1. TiCrN2 (P4/mmm), -2.4% biaxial strain in the (110) plane: optB86b-vdW magnetization M 0.58 Bohr magnetons per atom
2. trigonal ordered MoS0.5SeTe0.5 (P3m1): MACE-MPA-0+D3(BJ) (machine-learned potential) average volume per atom 20.7 A^3/atom